DFT results

amorphous HfO₂ with 6.7 OH/nm², reaction Hf(NMe2)4 → HfC8H24N4(H)* (in which the surface's O-H bond parts, with what it took from the surface in brackets; Hf(NMe2)4 = tetrakis(dimethylamido)hafnium) at a full inhibitor layer of phenylphosphonic acid (bound by PhPO3H2 + OH* → PC6H5O3* + H* + H2O; 3.3 per nm²), less one molecule per cell,, 1.19 nm² cell by r2SCAN+rVV10 (remark: not checked against measurements; one patch of a glass that a learned potential made; the top may be a constrained point on the way into the layer) → transition-state energy referenced to the reactants at infinite separation -0.68 eV
clean Cu(111) surface, reaction [C4H9S]* + Hf(MeCp)2Me2 → Me* + [C4H9S]Hf(MeCp)2Me (Hf(MeCp)2Me2 = dimethylbis(methylcyclopentadienyl)hafnium) at a full inhibitor layer of butanethiol (bound by BuSH → C4H9S* + ½ H2; 6.1 per nm²), less one molecule per cell,, 1.48 nm² cell by optB88-vdW//r2SCAN+rVV10 (remark: not checked against measurements; an inhibitor lifts off the surface, over an unknown barrier; from a constrained structure, not a true saddle) → transition-state energy referenced to the reactants at infinite separation 3.02 eV, activation energy from the adsorbed state 3.93 eV
dehydrated amorphous SiO₂ with 1.4 free OH groups per nm² and strained, exposed Si atoms, reaction O-[C3H9Si]* + HfCl4 → O-HfCl3* + [C3H9Si]Cl at a full inhibitor layer of (dimethylamino)trimethylsilane (bound by SiMe3(NMe2) → SiC3H9* + C2H6N*; 0.7 per nm²), 1.45 nm² cell by ωB97M-V//r2SCAN+rVV10 (remark: not checked against measurements; one patch of a glass that a learned potential made; the slab has a lower form) → transition-state energy referenced to the reactants at infinite separation 1.05 eV, activation energy from the adsorbed state 2.11 eV, energy change of reaction from isolated reactants to adsorbed products 0.21 eV, reaction energy from the separated reactants to the separated products 0.07 eV
bare (100) face of TiN, reaction Ru(tmm)(CO)3 → Ru(tmm)(CO)2* + CO* (Ru(tmm)(CO)3 = tricarbonyl(trimethylenemethane)ruthenium) at a full inhibitor layer of phenylphosphonic acid (bound by PhPO3H2 → PC6H6O3* + ½ H2; 4.5 per nm²), less one molecule per cell,, 1.78 nm² cell by r2SCAN+rVV10 (remark: not checked against measurements; a higher saddle may lie on the way; from a constrained structure, not a true saddle) → transition-state energy referenced to the reactants at infinite separation 2.08 eV, activation energy from the adsorbed state 2.68 eV, TS energy on the inhibited surface relative to that on the uninhibited surface, each at its best site 2.85 eV